First-principles data

- pristine CoSi2(111) terminated by a complete Si–Co–Si triple layer, surface Co atom (bonded to 7 Si, and to I of the adsorbate; 0.5 Å below the adsorbate-free surface's top heavy atom; one of 2 alike) beside intact adsorbed HfI4, at a coverage of 0.91/nm²: r²SCAN+rVV10 (remark: at best metastable, as a reacted form is lower) smallest bond length d(Co–Si) 2.25 Å, longest Co–Si bond length 2.40 Å, Co(surface)-I(adsorbate) bond distance 2.69 Å